Simulation summary

Calculations on monoclinic Y2FeSi2 (C2/m, no. 12) with PBE yield an energy of formation of -0.72 eV/atom.
With vdW-DF-C09, we obtain for tetragonal ordered Hf0.5Zr0.5N (P4/mmm, no. 123) (remark: doubtful: it includes the strain energy of another functional's geometry) an energy of formation of -2.22 eV/atom.
With PBE, we obtain for Dy3Co4Sn4 (Immm) an energy of formation of -0.36 eV/atom.
Calculations on ScInAlN3 (Imm2) with SevenNet-l3i5+D3(BJ) (machine-learned potential) yield an energy of formation of -0.99 eV/atom.